Q: What does BLYP give for Mg substituting for Al (site 2 of 3) in InAl6N7 in Imm2 (16.7% Mg)?
A: The total magnetic moment per cell is 0.993 μB and the largest local spin magnetic moment μ_spin is 0.383 μB.

Task: estimate the r²SCAN result for a B_Si center in CaHfSiO5 in No. 15 (site fraction 1/4).
Answer: total magnetic moment per cell 1 μB and largest local spin magnetic moment μ_spin 0.515 μB

Task: estimate the PBEsol result for a neutral V_Ag center in a sheet of AgCoCl3 (simulation box of 20 atoms) (remark: not the ground state).
Answer: total magnetic moment per cell 13 μB and largest local spin magnetic moment μ_spin 2.446 μB

Task: estimate the PBEsol result for Ge substituting for V in scheelite-type LuVO4 in I41/a (1 in 4).
Answer: total magnetic moment per cell 1 μB and largest local spin magnetic moment μ_spin 0.110 μB

Task: estimate the LDA result for a vanadium substitutional on titanium (site 1 of 2) in TiSi3C4 in No. 156 (with 12.5% vanadium).
Answer: total magnetic moment per cell 0.969 μB and largest local spin magnetic moment μ_spin 0.260 μB

Task: estimate the PBEsol result for a neutral V_Fr center (6-fold site) in Fr3LuF6 in No. 87 (simulation box of 30 atoms).
Answer: total magnetic moment per cell 1 μB and largest local spin magnetic moment μ_spin 0.132 μB

Q: What does LDA give for a neutral V_In center (site 3 of 4) in In4Ga3AlAs8 in No. 6 (simulation box of 32 atoms) (remark: doubtful: the moment doesn't fit the electron count, so bands are partly filled on this k-mesh)?
A: The total magnetic moment per cell is 0.852 μB and the largest local spin magnetic moment μ_spin is 0.363 μB.

Q: What does SCAN+rVV10 give for a Cd_Na center in Rb2NaAsF6 in No. 225 (site fraction 1/4) (remark: doubtful)?
A: The total magnetic moment per cell is 0.407 μB and the largest local spin magnetic moment μ_spin is 0.110 μB.

Task: estimate the r²SCAN+D3(BJ) result for a Br_S center (site 1 of 3) in wurtz-stannite Cu2CdSnS4 (site fraction 1/16).
Answer: total magnetic moment per cell 0.926 μB and largest local spin magnetic moment μ_spin 0.154 μB

Q: What does r²SCAN give for a neutral V_O center in KBa4Bi3O in No. 140 (simulation box of 36 atoms)?
A: The total magnetic moment per cell is 0.000 μB and the largest local spin magnetic moment μ_spin is 0.071 μB.

Q: What does LDA give for a Pb_In center (site 2 of 2) in KInCl3 in No. 148 (with 25% lead) (remark: doubtful: the moment doesn't fit the electron count, so bands are partly filled on this k-mesh)?
A: The total magnetic moment per cell is 0.659 μB and the largest local spin magnetic moment μ_spin is 0.150 μB.

Task: estimate the LDA result for a Li_Mg center in MgZn3Si2O8 in No. 44 (site fraction 1/4) (remark: doubtful: the moment doesn't fit the electron count, so bands are partly filled on this k-mesh).
Answer: total magnetic moment per cell 0.869 μB and largest local spin magnetic moment μ_spin 0.071 μB

Q: What does rVV10 give for a vanadium substitutional on hafnium (site 1 of 2) in Hf3SnS8 in No. 10 (site fraction 1/6)?
A: The total magnetic moment per cell is 1 μB and the largest local spin magnetic moment μ_spin is 0.880 μB.

Q: What does PBEsol give for a neutral V_Se center (site 1 of 2) in Ba3SSe2 in No. 15 (simulation box of 36 atoms) (remark: doubtful: the moment doesn't fit the electron count, so bands are partly filled on this k-mesh)?
A: The total magnetic moment per cell is 1.179 μB and the largest local spin magnetic moment μ_spin is 0.031 μB.

Q: What does mBEEF give for a neutral V_N center in CrHfCN in No. 8 (simulation box of 32 atoms) (remark: doubtful: the moment doesn't fit the electron count, so bands are partly filled on this k-mesh)?
A: The total magnetic moment per cell is 0.731 μB and the largest local spin magnetic moment μ_spin is 2.777 μB.

Q: What does mTASK give for an O_N center (5-fold site) in K2BC3N3 in No. 43 (site fraction 1/12)?
A: The total magnetic moment per cell is 1 μB and the largest local spin magnetic moment μ_spin is 0.390 μB.

Task: estimate the HSE06 result for a neutral V_Pt center (next to 3 Ni and 9 Pt) in Pt3Ni in No. 187 (simulation box of 36 atoms) (remark: doubtful).
Answer: total magnetic moment per cell 16.11 μB

Task: estimate the r²SCAN result for a neutral V_K center (3-fold site) in K2PbSnAs2 in No. 156 (simulation box of 24 atoms) (remark: doubtful).
Answer: total magnetic moment per cell 0.000 μB and largest local spin magnetic moment μ_spin 0.000 μB

Task: estimate the r²SCAN+rVV10 result for a neutral V_Ti center in LaYTiO5 in No. 1 (simulation box of 32 atoms).
Answer: total magnetic moment per cell 4 μB and largest local spin magnetic moment μ_spin 1.178 μB

Q: What does BLYP give for a P_Se center in SrLaAsSe in No. 160 (site fraction 1/7) (remark: doubtful)?
A: The total magnetic moment per cell is 0.253 μB and the largest local spin magnetic moment μ_spin is 0.072 μB.

Task: estimate the r²SCAN result for a neutral H_i center in BaMnAs2O8 in No. 12 (simulation box of 36 atoms) (remark: not the ground state).
Answer: total magnetic moment per cell 10 μB and largest local spin magnetic moment μ_spin 3.346 μB

Q: What does LAK give for a Ga_Ta center in cubic KTaO3 (site fraction 1/8)?
A: The total magnetic moment per cell is 1.999 μB and the largest local spin magnetic moment μ_spin is 0.186 μB.

Task: estimate the HLE17 result for a Tl_In center in In2MnTeO8 in No. 65 (with 25% thallium).
Answer: total magnetic moment per cell 6.007 μB and largest local spin magnetic moment μ_spin 3.145 μB

Task: estimate the TM result for a Hf_Bi center in SrBi2O6 in No. 162 (site fraction 1/6).
Answer: total magnetic moment per cell 0.998 μB and largest local spin magnetic moment μ_spin 0.109 μB